{"formula": "CoAg4Cu5", "sg": "P3m1, No. 156", "xc": "LDA", "net spin moment [Bohr magnetons per atom]": 0.00}
{"formula": "C10H8Br2F2Sb2Ni", "sg": "P-1, No. 2", "xc": "BEEF-vdW", "net spin moment [Bohr magnetons per atom]": 0.04}
{"formula": "Mn3Pd4In", "sg": "I4/mmm, No. 139", "case": "at 8 GPa", "xc": "LDA", "remark": "not the ground state", "net spin moment [Bohr magnetons per atom]": 1.52}
{"formula": "TiBrI2", "sg": "Ama2, No. 40", "case": "+3% uniaxial strain along [010], other dimensions held", "xc": "vdW-DF-cx", "remark": "doubtful: the k-mesh, or the interpolation on it, may be too coarse", "net spin moment [Bohr magnetons per atom]": 0.12}
{"formula": "Fe2MnNi", "sg": "Fm-3m, No. 225", "case": "on the lattice of Fe2MnPt", "xc": "PBEsol", "net spin moment [Bohr magnetons per atom]": 2.14}
{"formula": "ZrTa2VS8", "sg": "P2/m, No. 10", "xc": "HSE03", "net spin moment [Bohr magnetons per atom]": 0.14}
{"formula": "CrNbZn4", "sg": "F-43m, No. 216", "xc": "PBEsol", "net spin moment [Bohr magnetons per atom]": 0.16}
{"formula": "Ni3Zn", "sg": "I4/mmm, No. 139", "xc": "optB86b-vdW", "net spin moment [Bohr magnetons per atom]": 0.26}
{"formula": "O'3-NaNiO2", "sg": "C2/m", "case": "+1.5% biaxial strain in the (001) plane", "xc": "PBEsol", "net spin moment [Bohr magnetons per atom]": 0.25}
{"formula": "TiCo5", "sg": "F-43m, No. 216", "case": "+2.25% biaxial strain in the (001) plane, other dimensions held", "xc": "LDA", "net spin moment [Bohr magnetons per atom]": 1.01}
{"formula": "PtRhCo8", "sg": "P4/m, No. 83", "case": "+3% biaxial strain in the (001) plane, other dimensions held", "xc": "PBEsol", "net spin moment [Bohr magnetons per atom]": 1.49}
{"formula": "BaLaFeSnO6", "sg": "Pc, No. 7", "xc": "CAM-B3LYP", "remark": "not the ground state", "net spin moment [Bohr magnetons per atom]": 0.50}
{"formula": "Ti2Co3Ni2Al3", "sg": "P4mm, No. 99", "case": "at 4 GPa", "xc": "r2SCAN", "remark": "doubtful: the cells may be in different spin or electronic states, so their differences needn't come from the stated change", "net spin moment [Bohr magnetons per atom]": 0.17}
{"formula": "CoPd2PtNi4", "sg": "P4/mmm, No. 123", "xc": "AM05+SOC", "net spin moment [Bohr magnetons per atom]": 0.69}
{"formula": "Fe12GaGe3", "sg": "Imm2, No. 44", "case": "spins alternating (010) planes", "xc": "PBEsol", "net spin moment [Bohr magnetons per atom]": 0.00}
{"formula": "MnAl2", "sg": "P4/mmm, No. 123", "xc": "r2SCAN", "net spin moment [Bohr magnetons per atom]": 0.61}
{"formula": "Mn7Co", "sg": "R-3m, No. 166", "xc": "HISS", "net spin moment [Bohr magnetons per atom]": 4.02}
{"formula": "MgCr2TaO6", "sg": "R3", "xc": "PBEsol", "net spin moment [Bohr magnetons per atom]": 0.50}
{"formula": "TiW2NbCo8", "sg": "P3m1, No. 156", "xc": "r2SCAN", "net spin moment [Bohr magnetons per atom]": 1.18}
{"formula": "UNiGa5", "sg": "P4/mmm, No. 123", "xc": "PBEsol+SOC", "remark": "not the ground state", "net spin moment [Bohr magnetons per atom]": 0.08}
{"formula": "Fe3GaSn2", "sg": "P6/mmm, No. 191", "xc": "SCAN", "remark": "not the ground state", "net spin moment [Bohr magnetons per atom]": 1.06}
{"formula": "VSn2PtS8", "sg": "P2/m, No. 10", "case": "-3.6% uniaxial strain along [100], other dimensions held", "xc": "HSE06", "remark": "doubtful: the cells may be in different spin or electronic states, so their differences needn't come from the stated change", "net spin moment [Bohr magnetons per atom]": 0.08}
{"formula": "Ti4Ru2Fe4Ir2Zn3Ga", "sg": "Fmm2", "case": "at 6 GPa", "xc": "GAM", "remark": "doubtful", "net spin moment [Bohr magnetons per atom]": 0.34}
{"formula": "ZnNi2Br6", "sg": "P-31m, No. 162", "case": "on the lattice of CdNi2Br6", "xc": "DD-r²SCANH", "net spin moment [Bohr magnetons per atom]": 0.44}